At the RPBE//r2SCAN+rVV10 level, the reaction H(g) + Cl* → HCl(g) (abstraction by a radical) at a surface Si atom on Si(001)-(2×1):Cl (periodic surface cell, 2.36 nm²) (remark: not checked against measurements) shows a ΔE$_{ads}$ before reaction (negative if bound) of 0.08 eV, an overall reaction energy, from separated reactants to separated products of -0.72 eV, a reaction energy from separated reactants to adsorbed products, before desorption of -0.68 eV and a product desorption energy of -0.04 eV.